Formula & Space group & Case & Functional & Remark & ⁹¹Zr isotropic hyperfine coupling constant [MHz] \\
\hline
monoclinic ZrO2 & - & Y_Zr-F_O associate, charge +1, spin 1/2, on the O site with 3 Zr at a mean 2.09 Å, about C1 symmetry, nucleus: Zr with 7 O at 2.05 to 2.28 Å, 2.18 Å from the atom with the most spin & DD-PBE0 on HSE06 geometries & the isotropic part is numerically unsure by about 3 MHz; the isotropic part lacks core polarization & 9.56 \\
ordered Hf0.5Zr0.5O2 & Pc, no. 7 & V_Hf-W_Hf associate, polar orthorhombic phase, Hf and Zr in alternate (001) planes, charge -3, spin 1/2, about C1 symmetry, nucleus: Zr with 7 O at 1.94 to 2.46 Å, 3.87 Å from the atom with the most spin & PBEsol on HSE06 geometries & hardly checked against measurements for such a metal; the isotropic part is numerically unsure by about 3 MHz; the isotropic part lacks core polarization & -6.71 \\
zircon-type ZrSiO4 & - & H_i-V_O associate, charge 0, spin 1/2, about Cs symmetry, nucleus: Zr with 7 O at 2.09 to 2.30 Å and 1 H at 2.36 Å, 3.76 Å from the atom with the most spin & PBEsol on HSE06 geometries & hardly checked against measurements for such a metal; this charge is never the stable one; much of the isotropic part may be the PAW potential's error; the isotropic part is numerically unsure by about 3 MHz; the orbital term is left out, and may be large; the isotropic part lacks core polarization & 7.45 \\